a single Ag adatom on Cu(100) under 3% of biaxial compression by r2SCAN+rVV10 → distance to the closest Cu atom at the transition state for the easiest surface hop 2.47 Å, saddle-point height over the outermost atom of the clean surface, lowest-energy hopping path 2.08 Å, Bader charge at the transition state of the lowest-barrier hop 0.00 e, unsigned Hirshfeld spin moment of the adatom in the transition state for the easiest hop 0.00 μB
W adatom on pseudomorphic 2 ML Cu/Rh(111) by GGA-PBEsol (remark: a lower site may have been missed; the adatom is metastable, as it's lower once it enters or rearranges the surface; it's partly embedded in the top layer; functionals disagree on its spin; the added element's arrangement is assumed) → shortest interatomic distance to Cu at the equilibrium adsorption site (lowest in energy) 2.33 Å, had at the global-minimum site (zero at the clean surface's outermost atom) 0.91 Å, net atomic charge from Bader analysis at the most stable site 0.41 e, abs(ms) of the adatom from Hirshfeld partitioning, lowest-energy adsorption site 1.25 μB